With r2SCAN+U fit to orders, Monte Carlo, we obtain for SrV2O5 (Pmmn) (transition: Néel) a Néel temperature by the fit to orders of 28 K. With r2SCAN+U fit to orders, Monte Carlo, we obtain for Fe2WO6 (Pbcn) (transition: Néel) a Néel temperature by the fit to orders of 195 K.